crystal  symmetry  functional  remark  result
rhombohedral potassium lutetium sulfide  R-3m  r²SCAN  -  m_e* (DOS) 1.4 m0; effective density of states at the conduction band edge at 300 K 4.1e+19 cm^-3; ΔE to next CB 2.60 eV; m_h 0.81 m0; effective hole mass for density of states calculations 1.7 m0; effective density of states for holes at T = 300 K 5.4e+19 cm^-3
triclinic Pr₂Mn₃Sb₄S₁₂  P-1  r²SCAN  -  average Bader volume of Pr 19.2 Å3; average Bader volume of Mn 11.9 Å3; average Bader volume of Sb 22.1 Å3; average Bader volume of S 26.0 Å3
monoclinic Sc₆PTe₅  C2/m  r²SCAN  -  modulus of rigidity (G) 37.0 GPa; elastic modulus 92.9 GPa; Poisson's ratio 0.26; theoretical density 5.29 g cm⁻³; bulk modulus under hydrostatic loading 63.8 GPa; universal anisotropy factor A_U 0.28
orthorhombic Mg₁₄ZnGa  Amm2  r²SCAN  -  zinc electric field gradient (V_zz) 1.65 ×10²¹ V/m²; electric field gradient asymmetry η at the zinc nucleus 0.44; Zn quadrupolar coupling magnitude 4.88 MHz; highest Zn NQR frequency 1.41 MHz; gallium electric field gradient (V_zz) 2.94 ×10²¹ V/m²; electric field gradient asymmetry η at the gallium nucleus 0.30
rhombohedral Ba₆SrCa₈  R-3  r²SCAN  metallic, and in good metals electrons carry most of the heat  K/G 2.45; v_l 2.64 km/s; v_t 1.36 km/s; average sound velocity 1.52 km/s; Debye temperature 121 K; minimum lattice contribution to the thermal conductivity 0.21 W/(m·K)
orthorhombic Y₇Rh₂Se₂  Imm2  r²SCAN  -  plasma frequency ω_p 1.44 eV; root-mean-square Fermi velocity 1.92 ×10⁵ m/s; λ × ρ_0 50.7 ×10⁻¹⁶ Ω m²; lowest plasma frequency ω_p 0.85 eV; max. plasma freq. 2.04 eV; ρλ product along the best axis 28.2 ×10⁻¹⁶ Ω m²
CaIr2Zn5  Immm  r²SCAN  -  width of the hyperbolic frequency range 0.00 eV; average interband ε₂ between 800 and 2500 nm 27
orthorhombic Sc₃Ga₅  Cmcm  r²SCAN  -  plasma frequency ω_p 3.53 eV; root-mean-square Fermi velocity 4.44 ×10⁵ m/s; λ × ρ_0 18.9 ×10⁻¹⁶ Ω m²; lowest plasma frequency ω_p 2.97 eV; max. plasma freq. 3.83 eV; ρλ product along the best axis 16.8 ×10⁻¹⁶ Ω m²
monoclinic calcium phosphinate  C2/c  r²SCAN  -  r2SCAN gap without SOC 6.12 eV
triclinic C₁₂H₂₃NO₆  P1  r²SCAN+rVV10  -  stiffness coefficient c44 4.6 GPa; stiffness coefficient c55 6.3 GPa; stiffness coefficient c66 8.5 GPa; stiffness coefficient c14 1.2 GPa; stiffness coefficient c15 -0.1 GPa; stiffness coefficient c16 -1.7 GPa
orthorhombic NbVNiIr  Pmmm  r²SCAN  -  D(E_F) 0.68 per eV per atom
orthorhombic Sc₃Co₂Ge₃  Cmcm  r²SCAN  -  CIELAB lightness L* 73; color coordinate a* 3; CIELAB b* 2; CIE 1976 a,b chroma 4
tetragonal La₂AgSi₂  P4/mbm  r²SCAN  -  plasma frequency ω_p 3.21 eV; root-mean-square Fermi velocity 4.04 ×10⁵ m/s; λ × ρ_0 20.7 ×10⁻¹⁶ Ω m²; lowest plasma frequency ω_p 2.23 eV; max. plasma freq. 3.60 eV; ρλ product along the best axis 17.6 ×10⁻¹⁶ Ω m²
tetragonal Rh₅BeGa₄  P4/mmm  r²SCAN  -  450 nm reflectance 49 %; 550 nm reflectance 47 %; 633 nm reflectance 47 %; 650 nm reflectance 48 %
CeOI2  R3m  HSE06  -  calculated VBM–CBM gap 0.93 eV
rhombohedral Y₇CoI₁₂  R-3  r²SCAN+rVV10  -  bandgap pressure coefficient α_P -111 meV/GPa; calculated derivative of the band gap with respect to ln V 2.40 eV; calculated direct band gap deformation potential ∂E_g,dir/∂ln V 2.29 eV; bulk modulus under hydrostatic loading 21.6 GPa